Task: estimate the HSE06 on r2SCAN geometries result for an O atom (bonded to 3 In at 2.03 to 2.10 Å) in amorphous InGaZnO4 of low density (5.53 g/cm³) (defect-free, quenched sample 4) (remark: such values missed their lab check; a learned potential made the glass).
Answer: oxygen-17 quadrupolar coupling C_Q 3.95 MHz